At the DD-RSH-CAM level, a lanthanum-on-zinc antisite defect (La_Zn) in monoclinic La2 O6 Pd1 Zn1 (space group P2₁/c) (remark: further charges may be stable) shows a donor level (0/1+) above Ev of 2.79 eV and a donor level (0/1+) below Ec of 0.87 eV.

At the r2SCAN with HSE06 band edges level, interstitial N in ferroelectric LiTaO3 (space group R3c) shows a transition level (4+/5+) above Ev of 1.14 eV, a transition level (4+/5+) below Ec of 4.25 eV, a transition level (3+/4+) above Ev of 1.44 eV, a transition level (3+/4+) below Ec of 3.94 eV, an acceptor level (1−/0) above Ev of 3.31 eV and an acceptor level (1−/0) below Ec of 2.08 eV.

According to HSE06, an oxygen vacancy (V_O) in cubic Lu₂O₃ has a double donor level (1+/2+) above Ev of 2.80 eV, a double donor level (1+/2+) below Ec of 2.56 eV, a donor level (0/1+) above Ev of 3.85 eV and a donor level (0/1+) below Ec of 1.51 eV.

At the r2SCAN+rVV10 with HSE06 band edges level, interstitial tin (Snᵢ) in herzenbergite (SnS) shows a transition level (2−/0) above Ev of 1.13 eV and a transition level (2−/0) below Ec of 0.05 eV.

According to HSE06, a scandium–aluminum defect pair (Sc_Hf–Al_Zr) in monoclinic Hf1 O4 Zr1 (space group Pc) (chemically ordered alloy) (remark: Al_Zr–Sc_Hf(+2) can rearrange into a lower defect; the host may rearrange around Al_Zr–Sc_Hf(+2); the host may rearrange around Al_Zr–Sc_Hf(0); Al_Zr–Sc_Hf can rearrange into a lower defect) has a transition level (0/2+) above Ev of 0.44 eV and a transition level (0/2+) below Ec of 5.14 eV.

At the DD-RSH-CAM level, a sulfur-on-cadmium antisite defect (S_Cd) in cubic CdS (space group F-43m) (remark: further charges may be stable) shows a double donor level (1+/2+) above Ev of 0.56 eV, a double donor level (1+/2+) below Ec of 2.13 eV, a donor level (0/1+) above Ev of 1.17 eV and a donor level (0/1+) below Ec of 1.51 eV.

According to DD-RSH-CAM, a sulfur vacancy (V_S) in tetragonal Ag2 Al1 B1 S4 (space group I-4) (remark: further charges may be stable) has a transition level (0/2+) above Ev of 1.27 eV, a transition level (0/2+) below Ec of 2.44 eV, an acceptor level (1−/0) above Ev of 2.96 eV and an acceptor level (1−/0) below Ec of 0.74 eV.

At the r2SCAN+rVV10 with HSE06 band edges level, a selenium vacancy (V_Se) in rhombohedral Bi₂Se₃ (Wyckoff site 6c, atomic coordinates 0, 0, 0.21) (remark: further charges may be stable) shows a transition level (0/2+) above Ev of 0.53 eV and a transition level (0/2+) below Ec of 0.29 eV.

At the HSE06 level, a tin-on-indium substitution (Sn_In) in CuAu-ordered InGaP₂ shows a donor level (0/1+) above Ev of 1.75 eV and a donor level (0/1+) below Ec of 0.01 eV.

At the HSE06 level, a carbon–aluminum defect pair (Cᵢ–Al_Si) in diamond cubic Si (space group Fd-3m) (remark: Al_Si–C_i(+1) can rearrange into a lower defect; Al_Si–C_i can rearrange into a lower defect) shows a donor level (0/1+) above Ev of 0.36 eV and a donor level (0/1+) below Ec of 0.79 eV.

According to PBE0, an oxygen divacancy (V_O–V_O) in monoclinic Ga1 In1 O4 Zn1 (space group P2/m) (chemically ordered alloy) (remark: v_O–v_O(+4) may not be converged) has a transition level (2+/4+) above Ev of 2.21 eV.

According to HSE06, Al on Si's site in Cu2BeSiSe4 (space group I-42m) has an acceptor level (1−/0) above Ev of 0.08 eV and an acceptor level (1−/0) below Ec of 1.62 eV.

According to HSE06, a chlorine vacancy (V_Cl) in orthorhombic Cl1 O1 Sc1 (space group Pmmn) (remark: further charges may be stable) has a donor level (0/1+) above Ev of 4.75 eV and a donor level (0/1+) below Ec of 1.25 eV.

According to HSE06, a lithium-on-magnesium substitution (Li_Mg) in tetragonal Cu1 Ga1 Mg2 S4 (space group I-42m) (remark: further charges may be stable) has an acceptor level (1−/0) above Ev of 0.50 eV and an acceptor level (1−/0) below Ec of 2.46 eV.

At the r2SCAN with HSE06 band edges level, Pr on Mg's site in MgBeSn2P4 (space group I-4) (remark: 4f levels left out) shows a transition level (1−/1+) above Ev of 1.59 eV and a transition level (1−/1+) below Ec of 0.28 eV.

At the HSE06 level, an indium vacancy (V_In) in chalcopyrite AgInS₂ (remark: further charges may be stable) shows a triple donor level (2+/3+) above Ev of 0.14 eV, a triple donor level (2+/3+) below Ec of 1.39 eV, a double donor level (1+/2+) above Ev of 0.17 eV, a double donor level (1+/2+) below Ec of 1.36 eV, a transition level (1−/1+) above Ev of 0.72 eV and a transition level (1−/1+) below Ec of 0.81 eV.